First-principles data

| formula | case | theory | remark | result |
|---|---|---|---|---|
| EtSH adsorbed on α-cristobalite SiO2(101) with 4.9 Si-CH3 per nm² | intact molecule, surface coverage 0.61 nm^-2 | RPBE-D3//r2SCAN+rVV10 | not checked against measurements | adsorption energy E_ads (negative = exothermic) -0.38 eV |
| HCOOH on the 2×1 Si(100) surface, each dimer half NH2- and half H-terminated, with the NH2 ends all on one side of the row | intact molecule, surface coverage 0.85 nm^-2 | ωB97M-V//r2SCAN+rVV10 | not checked against measurements; at best metastable, as a reacted form is lower in r2SCAN+rVV10 | adsorption energy E_ads (negative = exothermic) -0.62 eV |
| C2H6 adsorbed on hydroxylated monoclinic HfO2(-111) with 2.3 × 10¹⁴ terminal and 2.3 × 10¹⁴ bridging OH per cm² | intact molecule, surface coverage 0.76 nm^-2 | rev-vdW-DF2//r2SCAN+rVV10 | not checked against measurements | adsorption energy E_ads (negative = exothermic) -0.28 eV |
| SiMe3(OH) adsorbed on bare Mo(110) | coverage 0.89 per nm², intact | vdW-DF2 | the same calculation in r2SCAN+rVV10 missed its lab check | adsorption energy E_ads (negative = exothermic) -0.79 eV |
| B2H6 adsorbed on a freestanding graphene sheet | intact molecule, surface coverage 0.77 nm^-2 | r2SCAN+rVV10 | not checked against measurements | adsorption energy E_ads (negative = exothermic) -0.24 eV |
| Ru(C5H7O2)3 adsorbed on Al-modified Ru(0001) (13.2 Al adatoms per nm²) | 1.59 nm² cell, acac: acetylacetonate | optB88-vdW//rev-vdW-DF2 | the same calculation in rev-vdW-DF2 missed its lab check on clean surfaces; the search may have missed a lower arrangement of the layer | E_ads (negative if bound) -0.82 eV |
| SiF4* on Si-terminated t-MoSi2(112) | - | rev-vdW-DF2 | this method missed its lab check | E_ads (negative if bound) -0.22 eV; ΔE_form with HF, SiH4 and H2 gases as the energy reference -5.37 eV |
| TiCl4 adsorption complex on hydroxylated α-Al2O3(0001) (5.1 terminal OH/nm², 5.1 bridging OH/nm²) | intact molecule, surface coverage 0.73 nm^-2 | RPBE-D3//r2SCAN+rVV10 | not checked against measurements | adsorption energy E_ads (negative = exothermic) -0.86 eV |
| atomic O adsorbed on β-Si3N4(0001) with 6.0 NH2 and 6.0 NH per nm² | coverage 0.67 per nm² | RPA+rSE@PBEsol//r2SCAN+rVV10 | not checked against measurements; at best metastable, as a reacted form is lower in r2SCAN+rVV10 | adsorption energy E_ads (negative = exothermic) -2.23 eV |
| TiF4-adsorbed hydroxylated anatase TiO2 (001) surface, 4.7 terminal OH groups/nm² | intact molecule, surface coverage 0.78 nm^-2 | ωB97M-V//r2SCAN+rVV10 | not checked against measurements; partly dissociated, with a bond stretched by over 18%; the real surface's reconstruction is left out | adsorption energy E_ads (negative = exothermic) -1.45 eV |